## K2NbO6Ta (space group P4/mmm), (001) in-plane biaxial strain of -1%
HSE06@PBE results
calculated band gap: 3.52 eV
experiment: unstrained KTa0.5Nb0.5O3 (alloy): band gap = 3.6 eV

## Ge3Se3SnTe (space group Pm), (001) in-plane biaxial strain of -4.5%
rev-vdW-DF2 results
lattice parameter a: 4.437 angstrom
b lattice parameter: 3.819 angstrom
unit-cell edge length c: 11.55 angstrom
density: 5.948 g cm⁻³
average nearest-neighbor distance: 2.661 angstrom
minimum first-shell distance around Se: 2.583 angstrom

## FePdB2 (space group I-4m2)
MACE-MPA-0 (machine-learned potential) results
elastic constant C44: 85.38 GPa

## InB7N8 (space group Cmm2)
optB88-vdW results
calculated E_g (direct): 2.858 eV

## Hg3S2Se (space group P3m1), 3 GPa
PET-OMat-S (machine-learned potential) results
bulk modulus B_0: 60 GPa

## CuO (cupric oxide) (space group P63/mmc)
r²SCAN+rVV10 results
remark: doubtful
density of electronic states g(E) within roughly 0.4 eV on either side of the Fermi level: 0.850 states/eV per atom

## InO3P (space group R32)
r2SCAN results
harmonic mean of the directional hole effective masses: 1.084 m₀

## Hg3Se2SnTe2 (space group Pm)
rVV10 results
density: 8.312 g cm⁻³
average nearest-neighbor distance: 2.930 angstrom
lattice parameter a: 4.274 angstrom
b lattice parameter: 4.290 angstrom
unit-cell edge length c: 12.35 angstrom
angle between the a and c axes of the conventional cell: 90.04 degrees

## epsilon-FeSi (space group P213)
PBEsol results
volume: 10.8 Å^3/atom

## ordered AlP0.6As0.4 (space group Cm)
PBEsol results
calculated band gap: 1.31 eV

## CoCu (space group P-6m2)
PET-OMat-S (machine-learned potential) results
bulk modulus B_0: 171 GPa

## TaW (space group Cmmm), -3.6% equibiaxial strain in (100), other strain components zero
CHGNet 0.3.0 (machine-learned potential) results
E_strained − E_unstrained: 86.88 meV per atom
⟨σ_∥⟩ (tension positive): -26.67 GPa

## ordered Hf0.25Zr0.75O2 (space group P-42m)
RPBE results
calculated band gap: 4.20 eV

## ordered PtSe1.5Te0.5 (space group P-3m1), (0001) in-plane biaxial strain of -2%
r²SCAN+D3(BJ) results
lattice parameter a: 3.746 angstrom
unit-cell edge length c: 21.72 angstrom
density: 9.493 g cm⁻³
average nearest-neighbor distance: 2.550 angstrom
minimum first-shell distance around Pt: 2.518 angstrom
first-shell Pt bond distance (max.): 2.646 angstrom

## CNNbTa (space group Pm), ε_[100] = -1.5%, uniaxial
PBEsol results
density of electronic states g(E) within roughly 0.2 eV on either side of the Fermi level: 0.598 states/eV per atom
E_strained − E_unstrained: 1.500 meV per atom
uniaxial stress σ (positive in tension): -2.218 GPa

## bcc molybdenum
LAK results
density of electronic states g(E) within roughly 0.2 eV on either side of the Fermi level: 0.533 states/eV per atom
mean Fermi velocity ⟨v_F⟩: 8.228 10⁵ m/s
Voigt–Reuss–Hill shear modulus: 115.7 GPa
Young's modulus (Voigt–Reuss–Hill average): 299.8 GPa
elastic constant C11: 452.2 GPa
elastic constant C12: 140.8 GPa
experiment: shear modulus = 119.49 GPa (298 K), Young's modulus = 324 GPa (bcc), C11 = 460 GPa (bcc, single crystal, 298 K), C12 = 176 GPa (single crystal, 293 K, ultrasonic)

## MoNbS6W (space group Cm), (100) in-plane biaxial strain of +1%
GFN1-xTB (tight binding) results
density of electronic states g(E) within roughly 0.2 eV on either side of the Fermi level: 0.645 states/eV per atom

## GdNiAl3 (space group I4mm)
PBEsol results
density: 5.575 g cm⁻³
average nearest-neighbor distance: 2.469 angstrom
lattice parameter a: 4.140 angstrom
unit-cell edge length c: 10.32 angstrom
avg. NN distance at the Ni site (5 neighbors): 2.344 angstrom

## MgCdZnO3 (space group Imm2), -3% uniaxial strain along [100]
PBE results
lattice parameter a: 3.272 angstrom
b lattice parameter: 3.367 angstrom
unit-cell edge length c: 14.79 angstrom
density: 5.098 g cm⁻³
average nearest-neighbor distance: 2.033 angstrom
minimum first-shell distance around O: 1.983 angstrom

## C2HfSi (space group R3m), ε_[1-100] = +1.5%, uniaxial
PBEsol results
remark: doubtful
average electron effective mass: 0.47 m₀

## C2Hf4N3Ti (space group R3m), ε_[0001] = +1.5%, uniaxial
PW91 results
density of electronic states g(E) within roughly 0.2 eV on either side of the Fermi level: 0.263 states/eV per atom

## Ag2In (space group Pmm2), +1.2% biaxial strain in the (100) plane
PET-OMAD-S (machine-learned potential) results
volume: 19.0 Å^3/atom

## Mn2S3Zn (space group Immm), ε_[001] = +3%, uniaxial
PBEsol results
remark: not the ground state
lattice parameter a: 3.478 angstrom
b lattice parameter: 4.946 angstrom
unit-cell edge length c: 10.99 angstrom
density: 4.768 g cm⁻³
average nearest-neighbor distance: 2.473 angstrom
minimum first-shell distance around S: 2.473 angstrom

## As4Cr4CsK (space group C2/m), 4 GPa
LAK results
density of electronic states g(E) within roughly 0.2 eV on either side of the Fermi level: 0.306 states/eV per atom